DFT results

We ran r²SCAN+rVV10 on rearranged fluorinated rutile TiO₂(110) with F at terminal and bridging sites, after HF adsorption to a coverage of 7.0 nm⁻² (in-plane supercell area: 1.15 nm2) (remark: a rebuilt layer, which a real surface needn't reach; from a provisional projection; sensitive to the slab's thickness) and found that its pre-modification mean ICOHP of intact back-bonds to F and O at surface Ti sites that receive 1 added F is -3.85 eV and its average ICOHP of intact back bonds to F and O after modification, for surface Ti bonded to 1 added F is -4.52 eV.

When fluorinated bixbyite In2O3(111), with 3.4 bridging F per nm², after adsorbing 1.1 HF per nm² (1.78 nm² cell) is calculated with r²SCAN+rVV10 (remark: a rebuilt layer, which a real surface needn't reach; from a provisional projection), the pre-modification mean ICOHP of intact back-bonds to F and O at surface In sites that receive 1 added F is -3.40 eV and the average ICOHP of intact back bonds to F and O after modification, for surface In bonded to 1 added F is -3.48 eV.

When the fluorinated rutile SnO₂ (110) facet with 4.7 × 10¹⁴ terminal F/cm² and 4.7 × 10¹⁴ bridging F/cm², after replacement of 4.7 × 10¹⁴ O/cm² by 2 F each (in-plane supercell area: 1.29 nm2) is calculated with r²SCAN+rVV10 (remark: a rebuilt layer, which a real surface needn't reach; from a provisional projection; sensitive to the slab's thickness), the mean ICOHP of the intact back bonds to F, O before the modification (lifted surface Sn bonded to 2 F of the added atoms) is -4.30 eV and the mean ICOHP of the intact back bonds to F, O after the modification (lifted surface Sn bonded to 2 F of the added atoms) is -3.90 eV.

We ran r²SCAN+rVV10 on HF-adsorbed fluorinated β-Ga₂O₃(010) (2.9 HF nm⁻², rearranged termination with terminal and bridging F) (in-plane supercell area: 1.37 nm2) (remark: a rebuilt layer, which a real surface needn't reach; from a provisional projection) and found that its pre-modification mean ICOHP of intact back-bonds to F and O at surface Ga sites that receive 1 added F is -4.30 eV and its average ICOHP of intact back bonds to F and O after modification, for surface Ga bonded to 1 added F is -4.39 eV.